Calculated properties

| compound | case | functional | remark | isotropic ⁶⁹Ga hyperfine coupling a [MHz] | axial ⁶⁹Ga hyperfine coupling b (A∥ = a + 2b) [MHz] |
|---|---|---|---|---|---|
| gallium nitride | interstitial hydrogen atom adjacent to manganese at the gallium position, charge +1, spin 2, about Cs symmetry, nucleus: Ga with 4 N at 1.91 to 1.99 Å and 1 Mn at 2.72 Å, 2.72 Å from the atom with the most spin, mean of 2 alike | DD-PBE0 on HSE06 geometries | the isotropic part lacks core polarization | 8.55 | 1.02 |